crystal	symmetry	case	theory	remark	result
CaPdPb	P-62m	r2SCAN structure	PBEsol	-	ρ₀λ product along a (constant mean free path approximation) 21.3 ×10⁻¹⁶ Ω m²; (ρ₀λ)_c, constant mean free path 18.1 ×10⁻¹⁶ Ω m²; ρλ product (constant mean free path, from the direction-averaged conductivity) 20.2 ×10⁻¹⁶ Ω m²
rhombohedral intermetallic BaCu$_{2}$Ga	R$\bar{3}$m	crystal structure from r2SCAN	LAK	-	ρ₀λ product along a (constant mean free path approximation) 10.7 ×10⁻¹⁶ Ω m²; (ρ₀λ)_c, constant mean free path 52.0 ×10⁻¹⁶ Ω m²; ρλ product (constant mean free path, from the direction-averaged conductivity) 14.6 ×10⁻¹⁶ Ω m²
B19 RhMo	-	r2SCAN-optimized geometry with lattice parameters b < a < c	PBEsol	the lattice has imaginary phonons at 295 K in one or more functionals	ρ₀λ product along a (constant mean free path approximation) 6.58 ×10⁻¹⁶ Ω m²; ρλ along the b axis at constant λ 5.35 ×10⁻¹⁶ Ω m²; (ρ₀λ)_c, constant mean free path 7.68 ×10⁻¹⁶ Ω m²; ρλ product (constant mean free path, from the direction-averaged conductivity) 6.39 ×10⁻¹⁶ Ω m²
β-Pt$_{3}$Nb	-	crystal structure from r²SCAN, cell edges a, b, c in order of increasing length	r2SCAN + SOC	-	ρλ product (constant mean free path, from the direction-averaged conductivity) 27.2 ×10⁻¹⁶ Ω m²
cubic intermetallic LuRu	Pm$\bar{3}$m	-	RPBE	not checked against measurements	ρ₀λ product (constant mean free path approximation) 6.93 ×10⁻¹⁶ Ω m²
titanium aluminium carbide 312 MAX phase	-	crystal structure from r2SCAN	LAK	-	ρ₀λ product along a (constant mean free path approximation) 15.0 ×10⁻¹⁶ Ω m²; (ρ₀λ)_c, constant mean free path 67.1 ×10⁻¹⁶ Ω m²; ρλ product (constant mean free path, from the direction-averaged conductivity) 20.2 ×10⁻¹⁶ Ω m²
YPdGa2	Cmcm	r2SCAN structure, axes a < c < b	PBEsol	-	ρ₀λ product along a (constant mean free path approximation) 13.9 ×10⁻¹⁶ Ω m²; ρλ along the b axis at constant λ 17.2 ×10⁻¹⁶ Ω m²; (ρ₀λ)_c, constant mean free path 16.7 ×10⁻¹⁶ Ω m²; ρλ product (constant mean free path, from the direction-averaged conductivity) 15.8 ×10⁻¹⁶ Ω m²
cubic intermetallic Pt$_{3}$Al	Pm$\bar{3}$m	crystal structure from r2SCAN	HSE06	the lattice has imaginary phonons at 295 K in one or more functionals	ρ₀λ product (constant mean free path approximation) 10.3 ×10⁻¹⁶ Ω m²
Au3Cd	Pm-3m	-	HSE06	not checked against measurements	ρ₀λ product (constant mean free path approximation) 8.89 ×10⁻¹⁶ Ω m²
CaPd5	P6/mmm	-	HSE06	not checked against measurements; this method has a lower state, which isn't used	ρ₀λ product along a (constant mean free path approximation) 13.2 ×10⁻¹⁶ Ω m²; (ρ₀λ)_c, constant mean free path 7.14 ×10⁻¹⁶ Ω m²; product of bulk resistivity and electron mean free path, averaged over current directions, with constant mean free path 10.3 ×10⁻¹⁶ Ω m²
ThSi2-type BaGe2	I41/amd	r2SCAN structure	HSE06	-	ρ₀λ product along a (constant mean free path approximation) 29.0 ×10⁻¹⁶ Ω m²; (ρ₀λ)_c, constant mean free path 47.3 ×10⁻¹⁶ Ω m²; ρλ product (constant mean free path, from the direction-averaged conductivity) 33.3 ×10⁻¹⁶ Ω m²
NiBe	Pm-3m	-	HSE06	not checked against measurements; the lattice has imaginary phonons at 295 K in one or more functionals	ρ₀λ product (constant mean free path approximation) 9.01 ×10⁻¹⁶ Ω m²
rhombohedral intermetallic Zr$_{2}$Be$_{17}$	R$\bar{3}$m	crystal structure from r2SCAN	r²SCAN	-	ρ₀λ product along a (constant mean free path approximation) 18.5 ×10⁻¹⁶ Ω m²; (ρ₀λ)_c, constant mean free path 17.7 ×10⁻¹⁶ Ω m²; ρλ product (constant mean free path, from the direction-averaged conductivity) 18.3 ×10⁻¹⁶ Ω m²
Ni2Si	Pnma	r2SCAN structure, axes b < a < c	LAK	-	ρ₀λ product along a (constant mean free path approximation) 10.8 ×10⁻¹⁶ Ω m²; ρλ along the b axis at constant λ 11.8 ×10⁻¹⁶ Ω m²; (ρ₀λ)_c, constant mean free path 12.5 ×10⁻¹⁶ Ω m²; ρλ product (constant mean free path, from the direction-averaged conductivity) 11.7 ×10⁻¹⁶ Ω m²
titanium tin carbide MAX phase	-	crystal structure from r2SCAN	HSE06	-	ρ₀λ product along a (constant mean free path approximation) 10.4 ×10⁻¹⁶ Ω m²; (ρ₀λ)_c, constant mean free path 27.5 ×10⁻¹⁶ Ω m²; ρλ product (constant mean free path, from the direction-averaged conductivity) 13.1 ×10⁻¹⁶ Ω m²
Cu3Sn	P63/mmc	r2SCAN structure	LAK	-	ρ₀λ product along a (constant mean free path approximation) 9.83 ×10⁻¹⁶ Ω m²; (ρ₀λ)_c, constant mean free path 9.86 ×10⁻¹⁶ Ω m²; ρλ product (constant mean free path, from the direction-averaged conductivity) 9.84 ×10⁻¹⁶ Ω m²
orthorhombic Rb$_{2}$Zn$_{5}$Sb$_{4}$ (rubidium zinc antimonide)	Cmcm	r2SCAN-optimized geometry with lattice parameters b < a < c	PBEsol	without dispersion, so weakly bound layers or chains may lie too far apart; its Fermi surface is small, so slight doping could change this greatly; it has a gap, or nearly one, in some functional, so may be no metal	ρ₀λ product along a (constant mean free path approximation) 153 ×10⁻¹⁶ Ω m²; ρλ along the b axis at constant λ 319 ×10⁻¹⁶ Ω m²; (ρ₀λ)_c, constant mean free path 199 ×10⁻¹⁶ Ω m²; ρλ product (constant mean free path, from the direction-averaged conductivity) 204 ×10⁻¹⁶ Ω m²
AlTa$_{2}$C MAX phase	P6$_{3}$/mmc	-	r2SCAN + SOC	not checked against measurements	ρ₀λ product along a (constant mean free path approximation) 10.4 ×10⁻¹⁶ Ω m²; (ρ₀λ)_c, constant mean free path 54.0 ×10⁻¹⁶ Ω m²; product of bulk resistivity and electron mean free path, averaged over current directions, with constant mean free path 14.3 ×10⁻¹⁶ Ω m²
hexagonal intermetallic Zr$_{5}$Pb$_{3}$Sn	P6$_{3}$/mcm	crystal structure from r2SCAN	r²SCAN	-	ρ₀λ product along a (constant mean free path approximation) 33.7 ×10⁻¹⁶ Ω m²; (ρ₀λ)_c, constant mean free path 14.8 ×10⁻¹⁶ Ω m²; ρλ product (constant mean free path, from the direction-averaged conductivity) 23.6 ×10⁻¹⁶ Ω m²
tetragonal intermetallic YZnSn$_{2}$	P4/nmm	crystal structure from r2SCAN	LAK	-	ρ₀λ product along a (constant mean free path approximation) 13.1 ×10⁻¹⁶ Ω m²; (ρ₀λ)_c, constant mean free path 24.0 ×10⁻¹⁶ Ω m²; ρλ product (constant mean free path, from the direction-averaged conductivity) 15.5 ×10⁻¹⁶ Ω m²
tetragonal intermetallic Y$_{2}$CoGa$_{8}$	P4/mmm	crystal structure from r2SCAN	LAK	-	ρ₀λ product along a (constant mean free path approximation) 11.7 ×10⁻¹⁶ Ω m²; (ρ₀λ)_c, constant mean free path 32.8 ×10⁻¹⁶ Ω m²; ρλ product (constant mean free path, from the direction-averaged conductivity) 14.8 ×10⁻¹⁶ Ω m²
Mg$_{2}$Sr Laves phase	-	crystal structure from r2SCAN	r²SCAN	-	ρ₀λ product along a (constant mean free path approximation) 19.7 ×10⁻¹⁶ Ω m²; (ρ₀λ)_c, constant mean free path 21.8 ×10⁻¹⁶ Ω m²; ρλ product (constant mean free path, from the direction-averaged conductivity) 20.4 ×10⁻¹⁶ Ω m²
trigonal Ag$_{3}$O (silver oxide)	P$\bar{3}$1m	crystal structure from r2SCAN	r2SCAN + SOC	it has a gap, or nearly one, in some functional, so may be no metal	ρ₀λ product along a (constant mean free path approximation) 70.3 ×10⁻¹⁶ Ω m²; (ρ₀λ)_c, constant mean free path 51.8 ×10⁻¹⁶ Ω m²; ρλ product (constant mean free path, from the direction-averaged conductivity) 62.8 ×10⁻¹⁶ Ω m²
cubic intermetallic Li$_{2}$PtGa	F$\bar{4}$3m	crystal structure from r2SCAN	HSE06	-	ρ₀λ product (constant mean free path approximation) 8.50 ×10⁻¹⁶ Ω m²